Calculated properties

Q: What does rev-vdW-DF2 give for a 5-layer stack of WSe2 in AbA BcB CbC AcA CbC stacking (bottom-up stacking notation, uppercase anions) (remark: not checked against measurements)?
A: The lattice constant a (taken from the isolated layer and kept fixed) is 3.299 angstrom, the interlayer E$_{bind}$ (per interface) is 22.63 meV/Å², the ΔV (top vacuum − bottom vacuum) is -53.2 mV and the out-of-plane 2D polarization (positive upward) is -0.471 pC/m.